{"compound": "orthorhombic Cr3Co9O16", "space_group": "C222", "method": "PBE+U", "formation energy from the elements [eV per atom]": -1.49}
{"compound": "tetragonal GaAlN2", "space_group": "P4/mmm", "method": "PBEsol", "εs": 30.4}
{"compound": "β-Zr", "method": "r2SCAN", "crystal density [g/cm^3]": 6.600, "⟨dNN⟩ [angstrom]": 3.101, "lattice constant a [angstrom]": 3.581, "average distance from the Zr site to its 8 nearest neighbors [angstrom]": 3.101, "experiment": "density 6.45 g/cm³ (β, high-temperature phase, first solid formed on freezing), a = 3.609 Å (β, cI2)"}
{"compound": "3C-AlN", "system": "-1% strain applied along the [001] axis", "method": "PBE", "crystal density [g/cm^3]": 3.203, "⟨dNN⟩ [angstrom]": 1.904, "distance from aluminum to the closest atom in its first coordination shell [angstrom]": 1.904, "maximum first-shell bond length around aluminum [angstrom]": 1.904, "average transverse strain [%]": 0.352, "experiment": "unstrained AlN (2H, P63mc): density 3.26 g/cm³"}
{"compound": "ZrSiC2", "space_group": "P63mc", "method": "WC", "V/N [A^3/atom]": 13.2}
{"compound": "tetragonal Ti2Pt2SiGe", "space_group": "P-4m2", "system": "-1.2% strain applied along the [100] axis", "method": "PBEsol", "V/N [A^3/atom]": 16.9}
{"compound": "SnSiO4", "space_group": "Cmmm", "system": "+0.5% uniaxial strain along [001]", "method": "PBE", "εs": 14.3}
{"compound": "InGaAlN3", "space_group": "Cm", "system": "+1% uniaxial strain along [100]", "method": "PBE", "calculated electronic band gap [eV]": 1.12}